Simulation summary

DyAl3 (R-3m, #166), (0001) face, Dy-terminated, with 3 Al beneath
functional: DFT-r2SCAN
γ_surf: 1.4 J/m^2

Ag(NH3)Br (P21/m, #11), (001) face, H-terminated, with 2 H beneath
functional: r2SCAN+rVV10
γ_surf: 0.2 J/m^2

Ca2Ti7O16 (R-3), (0001) surface, ending in 3 O over 3 Ti
functional: DFT-r2SCAN
γ_surf: 1.0 J/m^2

dhcp La (P63/mmc), (10-10) surface, ending in La over 2 La
functional: DFT-r2SCAN
γ_surf: 0.8 J/m^2

MnGaSe3 (Pnma, #62), (100) face, Se-terminated, with Se and Mn beneath
functional: DFT-r2SCAN
γ_surf: 0.3 J/m^2

C12H12Br3N2Sb (P-1), (-111) surface, ending in H (out of CH2) over H, half a plane of H, half a plane of H, CH (out of CH2) and C
functional: r2SCAN+rVV10
γ_surf: 0.1 J/m^2

MgNi2O3 (Immm, #71), (103) face, MgNi2O3-terminated, with MgNi2O3 beneath
functional: r2SCAN+U
γ_surf: 1.1 J/m^2

SnGe2Si (I-42d), (110) surface, ending in Ge over SnSi
functional: DFT-r2SCAN
γ_surf: 1.1 J/m^2

Cs2Te2 (Pbam, #55), (010) face, Cs-terminated, with Te beneath
functional: r2SCAN+rVV10
γ_surf: 0.2 J/m^2

Ba3NiIr2O9 (P63/mmc), (10-10) surface, ending in half a plane of Ba2Ni2 over O
functional: DFT-r2SCAN
γ_surf: 0.8 J/m^2

Ti5TaC6 (C2/m, #12), (010) face, Ti2C2-terminated, with TiTaC2 beneath
functional: DFT-r2SCAN
γ_surf: 3.8 J/m^2

Y2Si2O7 (Pnma, #62), (100) face, terminated by 2 O, with Si beneath
functional: DFT-r2SCAN
γ_surf: 1.1 J/m^2

Sr2Ag2NiO2Se2 (I4/mmm, #139), (001) face, terminated by a half layer of Ag, with Se beneath
functional: DFT-r2SCAN
γ_surf: 0.8 J/m^2

PtIn2 (Fm-3m, #225), (110) face, PtIn2-terminated, with PtIn2 beneath
functional: DFT-r2SCAN
γ_surf: 1.0 J/m^2

ThP7 (P212121, #19), (010) face, terminated by a half layer of P, with P beneath
functional: DFT-r2SCAN
γ_surf: 0.8 J/m^2

BaMg2Sb2 (I4/mmm), (103) surface, ending in Mg over Sb
functional: r2SCAN+rVV10
γ_surf: 0.5 J/m^2

MgCd2Se3 (Imm2, #44), (100) face, MgCd2Se3-terminated, with MgCd2Se3 beneath
functional: r2SCAN+rVV10
γ_surf: 0.5 J/m^2

2H-AgNiO2 (P63/mmc), (10-11) surface, ending in half a plane of Ni over O
functional: DFT-r2SCAN
γ_surf: 1.1 J/m^2

MgB2S4O16 (C2/c, #15), (001) face, O-terminated, with SO beneath
functional: DFT-r2SCAN
γ_surf: 0.4 J/m^2

Sr2Cu2ZnO2S2 (I4/mmm, #139), (101) face, terminated by a half layer of ZnO, with S beneath
functional: DFT-r2SCAN
γ_surf: 0.8 J/m^2

KNiPO4·H2O (Pmn21, #31), (100) face, O-terminated, with H beneath
functional: r2SCAN+U
γ_surf: 0.6 J/m^2

ErAgPb (P-62m, #189), (10-10) face, terminated by a half layer of ErAgPb, with Ag beneath
functional: DFT-r2SCAN
γ_surf: 1.1 J/m^2

MnTiO4 (P21/c, #14), (11-1) face, O-terminated, with MnTiO2 beneath
functional: r2SCAN+U
γ_surf: 1.1 J/m^2

C4H3KN2O4 (C2/c, #15), (001) face, O-terminated, with K beneath
functional: r2SCAN+rVV10
γ_surf: 0.2 J/m^2

Ag2Cr2O7 (P-1, #2), (100) face, O-terminated, with O and O beneath
functional: DFT-r2SCAN
γ_surf: 0.2 J/m^2

ZrAg2 (I4/mmm, #139), (101) face, terminated by a half layer of Zr, with Ag beneath
functional: DFT-r2SCAN
γ_surf: 1.7 J/m^2

YWN3 (P21/m, #11), (001) face, N-terminated, with W beneath
functional: DFT-r2SCAN
γ_surf: 0.5 J/m^2

V5P3 (P63/mcm, #193), (10-12) face, P-terminated, with V beneath
functional: DFT-r2SCAN
γ_surf: 1.6 J/m^2

Rb2PbCr2O8 (R-3m), (0001) surface, ending in Rb over 3 O
functional: DFT-r2SCAN
γ_surf: 0.2 J/m^2

lead chlorapatite (Pb5(PO4)3Cl), (10-12) face, terminated by O (out of Pb2O), with a half layer of Pb2O2, O, a half layer of Pb2P2O2, a half layer of Pb2O2, 2 Pb (out of Pb2O) and O beneath
functional: DFT-r2SCAN
γ_surf: 0.3 J/m^2

BaAl2Si2 (Cmcm, #63), (001) face, terminated by a half layer of Ba, with Si beneath
functional: DFT-r2SCAN
γ_surf: 0.9 J/m^2

GeAs4Se7 (P-3m1, #164), (10-12) face, Se-terminated, with AsSe beneath
functional: r2SCAN+rVV10
γ_surf: 0.3 J/m^2